1. Ni2RhSb6 (space group P-31m): r²SCAN total DOS at the Fermi energy calculated with SOC 0.28 per eV per atom
2. BiPaV2O8 (space group I-4m2): r²SCAN total DOS at the Fermi energy calculated with SOC 0.12 per eV per atom
3. Nb3Rh3Ir2 (space group Pmmm): r²SCAN total DOS at the Fermi energy calculated with SOC 0.77 per eV per atom, SOC-corrected cohesive energy 6.51 eV per atom
4. AcPd4H6 (space group P1): r²SCAN total DOS at the Fermi energy calculated with SOC 0.12 per eV per atom
5. CaMgAg2Sb2 (space group Pm): r²SCAN total DOS at the Fermi energy calculated with SOC 0.04 per eV per atom
6. ZrTaNb6 (space group Amm2): r²SCAN total DOS at the Fermi energy calculated with SOC 1.48 per eV per atom, SOC-corrected cohesive energy 6.35 eV per atom
7. La8RhPt5 (space group I-4): r²SCAN total DOS at the Fermi energy calculated with SOC 0.98 per eV per atom, SOC-corrected cohesive energy 5.45 eV per atom
8. La6BiSe3S2 (space group C2/m): r2SCAN+rVV10 total DOS at the Fermi energy calculated with SOC 0.55 per eV per atom
9. TiPd6Te (space group P4/mmm): r²SCAN total DOS at the Fermi energy calculated with SOC 0.59 per eV per atom
10. Sr2BiTiO6 (space group R-3): r²SCAN total DOS at the Fermi energy calculated with SOC 0.23 per eV per atom
11. Sr2Rh4Sn3Ge (space group P-4m2): r²SCAN total DOS at the Fermi energy calculated with SOC 0.47 per eV per atom
12. Hf3ZrAg2 (space group P4mm): r²SCAN total DOS at the Fermi energy calculated with SOC 0.39 per eV per atom
13. Ta5Ru6In (space group P2/m): r²SCAN total DOS at the Fermi energy calculated with SOC 0.65 per eV per atom
14. Pd9Al2Sn (space group P4/mmm): r²SCAN total DOS at the Fermi energy calculated with SOC 0.70 per eV per atom
15. Pd6Au5S (space group Immm): r²SCAN total DOS at the Fermi energy calculated with SOC 0.39 per eV per atom
16. SrMg9Ir2 (space group I41/amd): r²SCAN total DOS at the Fermi energy calculated with SOC 0.40 per eV per atom
17. TiSnSe2 (space group P63/mmc): r²SCAN total DOS at the Fermi energy calculated with SOC 0.40 per eV per atom
18. PtAu2Zn7 (space group P3m1): r²SCAN total DOS at the Fermi energy calculated with SOC 0.27 per eV per atom
19. Li2IrPdN (space group P4/mmm): r²SCAN total DOS at the Fermi energy calculated with SOC 0.27 per eV per atom
20. Ru2Rh3Pt (space group Cmcm): r²SCAN total DOS at the Fermi energy calculated with SOC 1.09 per eV per atom, SOC-corrected cohesive energy 5.51 eV per atom
21. AgInCr4Te8 (space group F-43m): r2SCAN+rVV10 total DOS at the Fermi energy calculated with SOC 0.04 per eV per atom
22. AcHI (space group R-3m): r2SCAN+rVV10 total DOS at the Fermi energy calculated with SOC 0.14 per eV per atom
23. La5Pt2Ag (space group I4/mcm): r²SCAN total DOS at the Fermi energy calculated with SOC 0.97 per eV per atom
24. Ti2NiAu (space group P4mm): r²SCAN total DOS at the Fermi energy calculated with SOC 0.65 per eV per atom
25. K3TlMn2Cl9 (space group P-3m1): r2SCAN+U+rVV10 total DOS at the Fermi energy calculated with SOC 0.08 per eV per atom
26. SrAu2Zn3 (space group P6/mmm): r²SCAN total DOS at the Fermi energy calculated with SOC 0.41 per eV per atom
27. Ir5Sn7 (space group I4mm): r²SCAN total DOS at the Fermi energy calculated with SOC 0.40 per eV per atom
28. Al2SbO6 (space group P42/mnm): r²SCAN total DOS at the Fermi energy calculated with SOC 0.41 per eV per atom
29. Ta3Si2 (space group P4/mbm): r²SCAN total DOS at the Fermi energy calculated with SOC 0.54 per eV per atom, SOC-corrected cohesive energy 6.98 eV per atom
30. IrPd3B2 (space group Pm): r²SCAN total DOS at the Fermi energy calculated with SOC 0.25 per eV per atom
31. CaLa5Sn3 (space group P63/mcm): r²SCAN total DOS at the Fermi energy calculated with SOC 0.57 per eV per atom
32. Ti4Pd2Pt3 (space group C2/m): r²SCAN total DOS at the Fermi energy calculated with SOC 0.63 per eV per atom